## SnTi₃ (Pm-3m, no. 221), -0.5% axial strain in the [111] direction
DFT (r2SCAN) results
remark: without LO-TO splitting
highest zone-center phonon frequency: 252 cm-1

## AlLaLi₂O₄ (I-42m, no. 121)
MACE-MPA-0 (machine-learned potential) results
formation energy: -2.91 eV/atom

## Cd₅STe₄ (I-4, no. 82)
DFT (r2SCAN) results
lowest optical phonon at the zone centre (negative if imaginary): 41.30 cm⁻¹

## TaNbV3 (Cm)
r2SCAN+SOC results
volume: 15.2 Å³/atom

## In₂GaZnAu₄Ba₂ (C222, no. 21)
HSE12s results
calculated band gap: 0.00 eV

## Al₃PAsSb (P3m1, no. 156)
DFT (r2SCAN) results
formation energy: -0.49 eV/atom

## TiHgSe2 (R3m)
DFT (r2SCAN) results
calculated band gap: 0.00 eV

## La₂Ag₂ON₃ (Pm, no. 6)
DFT (r2SCAN) results
remark: without LO-TO splitting
highest zone-center phonon frequency: 520 cm-1

## Te2AsPSe (C2/m)
DFT-LDA results
formation energy: 0.00 eV/atom

## MnCd₄Se₂Te₃ (Imm2, no. 44)
DFT (r2SCAN) results
remark: not the ground state
formation energy: -0.64 eV/atom

## VGaO₄ (P2/c, no. 13)
DFT (PBEsol) results
mean distance from the Ga site to its 6 nearest neighbours: 1.989 Å

## WYN₃ (Pm, no. 6), (001) in-plane biaxial strain of -1.2%
hybrid DFT (HSE06) results
calculated band gap: 1.37 eV